Calculated properties

Ga dangling bond with two As and one O back-bond near the Al2O3/cation-terminated In0.5Ga0.5As(001) interface, 0.5 Å into the In0.5Ga0.5As from interface 1, the upper cation-terminated (001) face of In0.5Ga0.5As against Al2O3, total charge 0, reaction: among the atoms of Ga-H + HCl, a step that breaks Cl-H and forms In-Cl, Al-O and H-H | HISS (remark: one path at one site in one model; the H2 is bound to the site; an end point may not be fully relaxed; the products have a lower arrangement; not checked against measurements) | EFS − EIS -0.01 eV